{"formula": "cubic AgCo4Se8", "sg": "F-43m", "case": "(001) face, 10.0 Å thin film", "xc": "HSE12", "remark": "doubtful: it includes the strain energy of another functional's geometry", "specific surface energy [J/m^2]": 0.45}
{"formula": "rhombohedral GeSn4Te5", "sg": "R-3m", "case": "(11-20) face, 8.8 Å thin film", "xc": "mBEEF", "remark": "doubtful: it includes the strain energy of another functional's geometry", "specific surface energy [J/m^2]": 0.19}